r2SCAN meta-GGA predicts that CaGeO8P2 (C2/m, #12) has a shear modulus of 66.2 GPa, a Young's modulus of 160 GPa, a Poisson ratio of 0.21, a density of 3.64 g/cm³, a hydrostatic bulk modulus of 81.0 GPa and a universal anisotropy index of 0.82.